| crystal | system | functional | remark | EB(Mo 3d5/2) (EF = 0, calibrated to one experimental line) [eV] | Mo 3d5/2 core-level shift with respect to the substrate line [eV] |
|---|---|---|---|---|---|
| adsorbate-free Mo (110) facet | surface Mo atom (bonded to 10 Mo, and to F of the adsorbate; level with the adsorbate-free surface's top heavy atom; one of 3 alike) beside reacted CF2 (split into CF (on Mo) and F (on Mo)), surface concentration Γ = 0.89 nm⁻² | RPBE ΔSCF on r2SCAN+rVV10 geometries | its lab check passed, but had no case like this; other products may be lower | 227.80 | -0.09 |